First-principles data

At the DFT-r2SCAN level, EuSb2O4Cl (P4/mmm) shows a largest atomic moment of 5.99 μB, a magnetisation of 0.00 T and a lead of parallel spins over the best other order of -3 meV per magnetic atom.

At the DFT-r2SCAN level, Co6AsP2 (Amm2) shows a largest atomic moment of 1.56 μB, a magnetisation of 0.00 T, a size of the spin polarisation at Fermi level of 0.0 % and a lead of parallel spins over the best other order of -15 meV per magnetic atom.

According to r²SCAN+rVV10, PaPS (P4/nmm) (remark: the magnetic order is undecided) has a largest atomic moment of 0.50 μB, a magnetisation of 0.13 T, a size of the spin polarisation at Fermi level of 52 % and a lead of parallel spins over the best other order of 4 meV per magnetic atom.

According to r²SCAN+U, MnO2H (Fdd2) has a largest atomic moment of 3.32 μB, a magnetisation of 0.00 T and a lead of parallel spins over the best other order of -40.4 meV per magnetic atom.